Computed values

[DFT (PBEsol)] GaAsP2, two-dimensional structure, uniaxial ε = +0.75% along the shortest lattice translation: energy relative to the unstrained structure = 0.480 meV/atom, uniaxial membrane stress (negative in compression) = 0.565 N/m
[MACE-MPA-0 (machine-learned potential)] ordered KCl0.5Br0.5 [R-3m], biaxially strained by +0.8% in the (0001) plane: energy relative to the unstrained structure = 0.379 meV/atom, average of the two in-plane principal stresses (tension taken as positive) = 0.217 GPa
[DFT-LDA] CdSiSeTe2 [R3m], biaxially strained by -1.2% in the (0001) plane: energy relative to the unstrained structure = 2.380 meV/atom, average of the two in-plane principal stresses (tension taken as positive) = -1.369 GPa
[DFT (PBEsol)] SnAsSe3, sheet, +4.8% uniaxial strain in its plane, at right angles to a shortest lattice vector: energy relative to the unstrained structure = 5.064 meV/atom, uniaxial membrane stress (negative in compression) = 0.855 N/m
[PET-MAD-S 1.6 (machine-learned potential)] Pd6Ge2Si [P-6], -3.6% biaxial strain in the (0001) plane, other dimensions held: energy relative to the unstrained structure = 47.16 meV/atom, average of the two in-plane principal stresses (tension taken as positive) = -15.53 GPa
[PET-OMAD-S (machine-learned potential)] Sc4InAlN6 [Cm], +1.8% shear strain between [100] and [010]: energy relative to the unstrained structure = 1.188 meV/atom, τ = 1.944 GPa
[DFT (PBEsol)] scheelite HfGeO4, biaxially strained by -3% in the (001) plane (remark: doubtful): energy relative to the unstrained structure = 30.73 meV/atom
[PBE0+D4] Na2CaNI [P4/mmm], -1.5% uniaxial deformation along [100] (remark: doubtful: it includes the strain energy of another functional's geometry): energy relative to the unstrained structure = -1.475 meV/atom
[SevenNet-0 (machine-learned potential)] La2FeAlO6 [R-3], -4.5% [0001] uniaxial strain, lateral dimensions fixed: energy relative to the unstrained structure = 21.57 meV/atom, σ (uniaxial, tension positive) = -13.32 GPa
[DFT (PBE)] CuAu-ordered In0.5Ga0.5Sb [P-4m2], biaxially strained by -3% in the (110) plane: energy relative to the unstrained structure = 12.62 meV/atom, average of the two in-plane principal stresses (tension taken as positive) = -2.105 GPa
[SevenNet-l3i5 (machine-learned potential)] Li2Zn2GaSb [Pm], -3.6% biaxial strain in the (001) plane, other dimensions held: energy relative to the unstrained structure = 17.69 meV/atom, average of the two in-plane principal stresses (tension taken as positive) = -4.702 GPa
[PET-MAD-S 1.6 (machine-learned potential)] Al2ScN3 [P3m1], +4.5% uniaxial strain along [1-100]: energy relative to the unstrained structure = 16.29 meV/atom, σ (uniaxial, tension positive) = 9.901 GPa
[rigid-ion Morse (force field)] ScZnAlO4 [R3m], biaxially strained by +1.5% in the (0001) plane: energy relative to the unstrained structure = 4.277 meV/atom, average of the two in-plane principal stresses (tension taken as positive) = 4.186 GPa
[revPBE] ordered GeS0.5Se1.5 [C2], biaxially strained by +1% in the (100) plane: energy relative to the unstrained structure = -0.022 meV/atom, average of the two in-plane principal stresses (tension taken as positive) = 0.147 GPa
[PET-MAD-S 1.6 (machine-learned potential)] KLaZr2O6 [I-42m], biaxially strained by -0.8% in the (001) plane: energy relative to the unstrained structure = 1.585 meV/atom, average of the two in-plane principal stresses (tension taken as positive) = -2.317 GPa
[BLYP] YSc2N3 [I4/mmm], biaxially strained by +2.4% in the (001) plane: energy relative to the unstrained structure = 14.61 meV/atom, average of the two in-plane principal stresses (tension taken as positive) = 7.272 GPa